Sr-site Ba in CrB-type SrGe (Cmcm) (1 of 16 replaced) was studied in HSE, where its density of states within about 0.4 eV of the Fermi energy equals 0.280 states/eV per atom.
Within HSE, a neutral vacancy on the Pt sublattice (next to 3 Ga) in Mg4Pt2GaSi (P-6m2) (32-atom supercell) is found to have a density of states within about 0.4 eV of the Fermi energy of 0.174 states/eV per atom.
Pt5In (P-62m) was studied in PBEsol+SOC, where its density of states within about 0.4 eV of the Fermi energy equals 0.944 states/eV per atom.
Ti-site Zr in La3TiSb5 (P6_3/mcm) (1 of 4 replaced) was studied in r²SCAN, where its density of states within about 0.4 eV of the Fermi energy equals 0.307 states/eV per atom.